First-principles data

With TASK, we obtain for a near-interface Ge vacancy in SiO2/Si0.75Ge0.25(001) (Si0.75Ge0.25 pseudomorphic to Si) (4.7 Å into Si0.75Ge0.25 from interface 2, local environment 1 Ge + 3 Si) (remark: one site in one model; a nearby site is lower; a lower state of another sort isn't counted; the defect moves or rebonds away from this site; not converged with the cell's size; the same calculation in HSE06 missed its lab check) a transition level above valence band of Si0.75Ge0.25 (0/-1) of 0.03 eV.